Calculated properties

r2SCAN meta-GGA predicts that low-density a-InGaZnO4 (4.75 g/cm³) with interstitial O (at a site where it rests at charge 0 as a peroxide ion, with O bonded to In at 2.17 Å, In at 2.25 Å, and O bonded to Zn at 2.09 Å, In at 2.16 Å) (remark: a learned potential made the glass; not checked against measurements, and a related check on crystals missed; the RPA puts such levels lower in energy; one site in one model; includes a lasting rearrangement of the glass) has a (2-/0) level's depth below the conduction band minimum of 0.88 eV.